First-principles data

According to rev-vdW-DF2//r²SCAN+rVV10, the reaction GeH3SiH3(g) + H* → SiH3* + GeH4(g) (exchange with a surface group; the molecule's Si atom gives one of its own H atoms to the leaving group, and takes the surface's) at a surface Si atom on H-covered Si(110) (1.25 nm² cell) (remark: not checked against measurements) has an initial-state adsorption energy ΔE_ads (negative if energetically favourable) of -0.26 eV, a ΔE_rxn (separated reactants → separated products) of -0.10 eV, a reaction energy ΔE from non-interacting reactants to adsorbed products, desorption not included of -0.27 eV and a desorption energy E_des of the gaseous product of 0.17 eV.

According to HSE06-D3(BJ)//r²SCAN+rVV10, the reaction O-AlMe2* + H → O-AlMe(CH2)* + H2 (hydrogen abstraction by a radical; following O-H* + AlMe3 → O-AlMe2* + CH4; the grafted Al is bonded to one O and one OH of the surface) on hydroxylated α-cristobalite SiO2(101) with 4.9 single silanols per nm² (1.63 nm² simulation cell) (remark: not checked against measurements) has a binding energy before reaction (negative if bound) of -0.01 eV, a ΔE_rxn from the separated reactants to the separated products of -0.08 eV, a product-complex energy relative to the separated reactants (products adsorbed, not yet desorbed) of -0.17 eV and an E_des of the gaseous product of 0.09 eV.